DFT results

## low-density amorphous InGaZnO4 (5.24 g/cm³), Ga atom (bonded to 4 O at 1.81 to 1.89 Å) (the 2nd highest in coupling of 3 such), defect-free, quenched sample 1
DFT-r2SCAN results
remark: such values missed their lab check; a learned potential made the glass
C_Q (e²qQ/h) of ⁷¹Ga: 14.0 MHz
asymmetry parameter η of the electric field gradient tensor: 0.82

## non-crystalline Ga2O3, Ga atom (bonded to 4 O; to 6 O without the defect; 2.93 Å from the defect) at interstitial H (charge +1; as a hydroxyl; nearest metals Ga at 2.5 Å, Ga at 2.6 Å, Ga at 2.9 Å, Ga at 3.0 Å and Ga at 3.3 Å)
DFT-r2SCAN results
remark: such values missed their lab check; a learned potential made the glass
C_Q (e²qQ/h) of ⁷¹Ga: -20.9 MHz
asymmetry parameter η of the electric field gradient tensor: 0.61

## amorphous Ga-Zn oxide (Ga:Zn = 2:1), Ga atom (bonded to 5 O; 3.70 Å from the defect) at interstitial H (charge -1; as a hydroxyl; nearest metals Zn at 2.4 Å, Zn at 2.5 Å, Zn at 2.6 Å, Zn at 2.8 Å and Ga at 2.8 Å)
DFT-r2SCAN results
remark: such values missed their lab check; a learned potential made the glass; metals trap two of the electrons, and in HSE06 such forms are almost never as stable as charge +1; includes a lasting rearrangement of the glass
C_Q (e²qQ/h) of ⁷¹Ga: -11.6 MHz
asymmetry parameter η of the electric field gradient tensor: 0.64

## a-InGaZnO (In:Ga:Zn = 1:2:1), Ga atom (bonded to 4 O; to 5 O without the defect; 3.78 Å from the defect) at an O vacancy holding one H (charge -1; as H on metal; the missing O was bonded to 2 In and 1 Ga; nearest metals Ga at 1.6 Å, In at 1.9 Å, In at 2.3 Å, In at 3.2 Å and Zn at 3.3 Å)
LAK on r2SCAN geometries results
remark: such values missed their lab check; a learned potential made the glass; metals trap two of the electrons, and in HSE06 such forms are almost never as stable as charge +1
C_Q (e²qQ/h) of ⁷¹Ga: 21.5 MHz

## a-In-Ga-O (cation ratio In:Ga = 1:1), Ga atom (bonded to 4 O at 1.82 to 1.96 Å), defect-free, quenched sample 3
HSE06 on r2SCAN geometries results
remark: such values missed their lab check; a learned potential made the glass; the sign means little, as η is near 1
C_Q (e²qQ/h) of ⁷¹Ga: 24.1 MHz

## a-InGaZnO (In:Ga:Zn = 2:1:1), Ga atom (bonded to 4 O; 3.38 Å from the defect) at an O vacancy (charge 0; the missing O was bonded to 1 In, 1 Ga and 1 Zn; nearest metals Ga at 1.5 Å, In at 1.9 Å, Zn at 2.5 Å, Ga at 3.4 Å and Zn at 3.5 Å)
DFT-r2SCAN results
remark: such values missed their lab check; a learned potential made the glass
C_Q (e²qQ/h) of ⁷¹Ga: 16.7 MHz
asymmetry parameter η of the electric field gradient tensor: 0.48

## a-In-Ga-O (cation ratio In:Ga = 1:2), Ga atom (bonded to 4 O; 2.19 Å from the defect) at an O vacancy (charge +2; the missing O was bonded to 1 In and 2 Ga; nearest metals Ga at 1.8 Å, Ga at 2.2 Å, In at 2.7 Å, Ga at 3.5 Å and Ga at 3.5 Å)
LAK on r2SCAN geometries results
remark: such values missed their lab check; a learned potential made the glass; includes a lasting rearrangement of the glass
C_Q (e²qQ/h) of ⁷¹Ga: 22.1 MHz

## a-InGaZnO (In:Ga:Zn = 2:1:2), Ga atom (bonded to 4 O at 1.80 to 1.86 Å), defect-free, quenched sample 1
DFT-r2SCAN results
remark: such values missed their lab check; a learned potential made the glass
C_Q (e²qQ/h) of ⁷¹Ga: 17.5 MHz
asymmetry parameter η of the electric field gradient tensor: 0.64